{"formula": "α-cristobalite SiO2(101) with 4.9 single silanols per nm²", "case": "band of the free O-H stretch of weakly hydrogen-bonded OH2 bonded to Y (one mode per cell) at the reacting site after the step Y-O-H* + HfCl4 → Y-O-HfCl3* + HCl (earlier: YCp3 binds at O-H and loses Cp as CpH, then H2O replaces the grafted group's Cp with OH, releasing CpH (twice)), 1.6 nm² cell", "xc": "GGA-PBEsol", "remark": "such values missed their lab check in r2SCAN+rVV10; another conformer than in r2SCAN+rVV10; one OH had gained or lost an atom beforehand, which the equation doesn't show; the product may have lower forms", "harm. freq. [1/cm]": 3429}
{"formula": "otherwise H-covered Si(110)", "case": "band of the Si-H stretch of SiH bonded to Ge and two Si (one mode per cell) at the reacting site after the step AsH3(g) → AsH2* + H* (at two bonded surface atoms (bare Ge and bare Ge)), 1.3 nm² cell", "xc": "r2SCAN+rVV10", "remark": "the product may have lower forms", "harm. freq. [1/cm]": 2148, "anharmonic vibrational frequency in the Morse approximation [1/cm]": 2068, "harmonic band position after H → D exchange [1/cm]": 1545}
{"formula": "HfO2", "sg": "Pca21", "case": "C on O's site next to C on O's site, charge +4, at a 4-fold site of O, C1 symmetry, local vibrational mode: the highest of 4, shared by the defect's C and C", "xc": "RPBE at r2SCAN's lattice", "remark": "its lab check passed, but had no case like this", "harm. freq. [1/cm]": 1482}
{"formula": "β-Si3N4(0001) covered with NH2 (6.0 nm⁻²) and NH (6.0 nm⁻²)", "case": "band of the symmetric N-H stretch of NH2 bonded to Si (one mode per cell) at the reacting site after the step N-HfCl(NH2)2* + NH3 → N-Hf(NH2)3* + HCl (earlier: HfCl4 binds at N-H and loses Cl as HCl, then NH3 replaces the grafted group's Cl with NH2, releasing HCl (twice)), lateral cell size 1.5 nm²", "xc": "r2SCAN+rVV10", "remark": "such values missed their lab check in r2SCAN+rVV10; the product may have lower forms", "harm. freq. [1/cm]": 3472, "anharmonic vibrational frequency in the Morse approximation [1/cm]": 3312, "harmonic band position after H → D exchange [1/cm]": 2513}
{"formula": "uncovered (0001) face of ruthenium", "case": "band of the antisymmetric C-H stretch of CH3 bonded to O (2 modes per cell) at the reacting site before the step OMe* → O* + CH3* (earlier: OMe is adsorbed alone), lateral cell size 1.0 nm²", "xc": "rev-vdW-DF2", "remark": "such values missed their lab check in r2SCAN+rVV10", "intensity-weighted mean harmonic frequency [1/cm]": 3012}